First-principles data

bare Mo(110), N atom (bonded to 3 C, and to Mo of the surface) of intact adsorbed NMe3, coverage 0.89 per nm² by r²SCAN+rVV10 → bond length N-C 1.48 Å, bond length N-Mo (to the surface) 2.40 Å, height above the adsorbate-free surface's top heavy atom 2.5 Å
a-Si:H with 10 at.% H (H12Si108 model), one CH4 molecule by transition-state theory on r²SCAN on r²SCAN+rVV10 geometries (remark: not checked against measurements; a learned potential made the glass; uncertain by an order of magnitude or more; a real film may be far more permeable; in some cells a lower path may be missing, or what the saddle joins is unconfirmed, or the barrier is only a lower bound for its path, or one of the path's saddles is unconfirmed, so the barrier may be too low) → log10 of the permeability in mol/(m s Pa) (dilute gas, 25 °C, median over 5 cells) -101.6, log10 of the permeability in mol/(m s Pa) (dilute gas, 200 °C, median over 5 cells) -69.7, log10 of the permeability in mol/(m s Pa) (dilute gas, 400 °C, median over 5 cells) -53.5
an adlayer of WCp on Si-terminated tetragonal WSi2(112), 1.24 nm² cell by RPBE//rev-vdW-DF2 (remark: not checked against measurements) → mean formation energy per adsorbate (0.8 per nm², against W(s), CH4(g) and H2(g)) 5.08 eV, mean formation energy per adsorbate (1.6 per nm², against W(s), CH4(g) and H2(g)) 5.20 eV, mean formation energy per adsorbate (2.4 per nm², against W(s), CH4(g) and H2(g)) 5.38 eV, mean formation energy per adsorbate (3.2 per nm², against W(s), CH4(g) and H2(g)) 5.54 eV, mean formation energy per adsorbate (4.0 per nm², against W(s), CH4(g) and H2(g)) 6.21 eV
a-HfO2 (6.7 OH/nm²), reaction O-H* + HfCp(OMe)3 → O-Hf(OMe)3* + CpH (HfCp(OMe)3 = (cyclopentadienyl)trimethoxohafnium), cell footprint 1.19 nm², gas pressure set to 10 Pa by transition-state theory on HSE06-D3(BJ)//r²SCAN+rVV10 (remark: r2SCAN+rVV10 missed its lab check on sticking probabilities; one patch of a glass that a learned potential made; with estimated vibrations) → log10 of the rate constant of the reaction from the adsorbed state in s⁻¹ (250 °C) 3.2
clean (10-10) face of InN, reaction Ge (adatom) + In (top layer) → Ge (top layer) + In (adatom) (incorporation of an adatom), in-plane supercell area 1.61 nm² by r²SCAN+rVV10 (remark: not checked against measurements; includes a rearrangement of the surface) → incorporation energy (negative if favourable) -1.02 eV
Co(CO)3(NO) adsorbed on Co(0001) by rev-vdW-DF2 (remark: a ligand is bound by another atom than usual; some starts fell apart, so it may be short-lived) → zero-point energy change on adsorption -0.06 eV, net Bader charge on the adsorbate -1.58 e, work function change on adsorption (one adsorbate per 0.85 nm²) 0.47 eV, highest harmonic wavenumber of the adsorbate 2046 cm-1
low quartz (SiO2), point defect Ir(Si) by DD-RSH-CAM (remark: spin-orbit coupling matters here, and is left out; less sure for a partly filled d or f shell; the carriers may be the host's own; a charge may not be stable; the host's gap may be too wide) → transition level above valence band (+2/+1) 1.42 eV, transition level below conduction band (+2/+1) 9.50 eV
amorphous In-Ga-Zn oxide (In:Ga:Zn = 5:1:3), O atom (neighbours Ga at 1.83 Å (which has 3 O), In at 2.13 Å (5 O), In at 2.31 Å (5 O); 2.75 Å from the defect) at an O vacancy (charge +1; the missing O was bonded to 1 Ga and 2 Zn; nearest metals Ga at 1.8 Å, Zn at 2.0 Å, Zn at 2.2 Å, In at 2.9 Å and Ga at 3.4 Å) by LAK on r²SCAN geometries (remark: not checked against measurements; a learned potential made the glass; this form is never the stable one in HSE06) → isotropic ¹⁷O hyperfine coupling -31.4 MHz, principal ¹⁷O hyperfine value (smallest in size) -20.9 MHz, principal ¹⁷O hyperfine value (middle in size) -20.9 MHz, principal ¹⁷O hyperfine value (largest in size) -52.5 MHz
FCC Au symmetric tilt grain boundary (Σ29, tilt axis [001], plane (520)) by DFT-r2SCAN (remark: not checked against measurements) → work of cleaving the perfect crystal on the boundary's planes 2.20 J/m²
crystalline Ge(001) with a nitrided GeO2 overlayer, O atom (bonded to 2 Ge at 1.75 to 1.76 Å with an angle of 120°; 5.0 Å into the amorphous GeO2 from the interface) in a stack by HSE06 ΔSCF (remark: atoms' shifts narrowly missed their lab check; one small model of the interface) → core-level O 1s binding-energy shift (relative to the mean line inside the amorphous GeO2) -0.17 eV
Si-Si scission by HF(aq) (Si model cluster: SiHF2-SiH3), extra explicit waters: 3, etchant: 1 M, mechanism: associative by ωB97M-V/SMD//B3LYP-D4 (remark: this method missed its lab check) → gas-phase electronic part of the Gibbs energy barrier at 25 °C 71.7 kJ/mol, continuum solvation part of the Gibbs energy barrier at 25 °C -37.4 kJ/mol, zero-point part of the Gibbs energy barrier at 25 °C -0.4 kJ/mol, thermal enthalpy part of the Gibbs energy barrier at 25 °C 3.3 kJ/mol, entropic (-TΔS) part of the Gibbs energy barrier at 25 °C 39.1 kJ/mol
gas-phase reaction Ta(NEt)(OiPr)3 → Ta(NEt)(OiPr)2 + OiPr by ωB97M-V//PBE0-D3(BJ) (remark: not checked against measurements) → bond dissociation enthalpy at 298 K 483.1 kJ/mol, Gibbs energy of reaction at 298 K and 1 bar 418 kJ/mol, Gibbs energy of reaction at 500 K and 1 bar 372 kJ/mol, Gibbs energy of reaction at 700 K and 1 bar 327 kJ/mol